DFT results

When Pd at the Σ9 (221)[1-10] symmetric tilt grain boundary in bcc Mo (substituting for Mo 0.8 Å from the boundary plane, one solute atom per 0.89 nm²) is calculated with r2SCAN (remark: this method missed its lab check), the E_seg relative to a substitutional site in bulk Mo (negative if bound) is -1.49 eV.